Simulation summary

Calculations on a surface Mo atom (bonded to 10 Mo, and to C of the adsorbate; level with the adsorbate-free surface's top heavy atom; one of 2 alike) beside the adsorbed product of the step ZnEt2 → ZnEt* + Et* on bare (110)-oriented molybdenum surface (0.89 nm⁻² coverage) with r2SCAN+rVV10 (remark: the product may have lower forms) yield a shortest bond length Mo-Mo of 2.66 Å, a longest bond length Mo-Mo of 3.15 Å and a bond length Mo-C (to the adsorbate) of 2.47 Å.